CaPbI<sub>4</sub> (P2/m, No. 10) by r²SCAN+rVV10 -> energy of mixing from PbI2 and CaI2 in the P-3m1 structure 0.193 meV/atom